First-principles data

When the Sr_i^0 defect in Sr2MgIn7 in P-4m2, #115 (40-atom cell, from the pure elements) is calculated with vdW-DF-cx (remark: doubtful: it includes the strain energy of another functional's geometry), the formation energy is 1.18 eV.
When the H_i^0 defect in Zn7Al in C2/m, #12 (32-atom cell, Al-rich) is calculated with optB88-vdW (remark: doubtful: it includes the strain energy of another functional's geometry), the formation energy is 1.03 eV.
We ran MACE-MPA-0 (machine-learned potential) on the V_O^0 defect (next to 4 Cd and 2 Zn) in Cd3ZnO4 in Cmmm, #65 (32-atom cell, from the pure elements) and found that its formation energy is 3.15 eV.
When a neutral Rh vacancy in LiZrRhSn in F-43m (32-atom cell, from the pure elements) is calculated with SOGGA11 (remark: doubtful: it includes the strain energy of another functional's geometry), the formation energy is 3.60 eV.